Simulation summary

Crystal & Space group & Method & Result \\
\hline
K2BaNpTe4 & P2/m, monoclinic & r²SCAN+rVV10 & b-axis electron effective mass 2.5 m0; electron effective mass along [100] 9.1 m0 \\
Sr4AsPBr2 & P2/m, monoclinic & r²SCAN+rVV10 & electron effective mass at 4° from [101] 0.45 m0; electron effective mass perpendicular to that direction 0.44 m0 \\
Cs2Tb2HfTe6 & C2/m & r²SCAN+rVV10 & b-axis electron effective mass 0.31 m0; me* (4° from a*) 0.73 m0; electron m* at 4° relative to the c axis 1.6 m0 \\
C15H16N2OS & P2_1, monoclinic & r²SCAN+rVV10 & b-axis electron effective mass 7.9 m0; me* (11° from a*) 12 m0; electron m* at 11° relative to the c axis 15 m0 \\